Crystal; Symmetry; Method; Formation energy per atom [eV/atom]
Ti₂MnFePd₂Al₂; P4̄m2, #115; PBEsol; -0.56